Al4PAs2Sb in Pmm2, +1% biaxial strain parallel to (001) by PBEsol → volume 23.9 Å3/atom
bcc Rb by AM05 → near-Fermi-level density of states (DOS, window half-width ≈ 0.2 eV) 0.904 states/eV per atom, Fermi-surface average of vF 7.375 10⁵ m/s